First-principles data

According to GGA-PBEsol, rhombohedral Li2MgHgF6 (space group R3) (uniaxial [0001] strain of +2%) has a volume of 11 Å³ per atom.
At the PET-OMAD-S+D3(BJ) (machine-learned potential) level, trigonal CsKLi2Te2 (space group P-3m1) shows a volume of 30 Å³ per atom.